* MgHgZn2S4 [P3m1, No. 156]: HSE06@PBE computed minimum direct band gap 1.867 eV